DFT results

compound & space group & method & hole effective mass at 9° from [10−1] [mₑ] & effective mass of holes in the [101] direction [mₑ] \\
\hline
C10H7BrN2 & P21/c & r2SCAN+rVV10 & 11 & 20 \\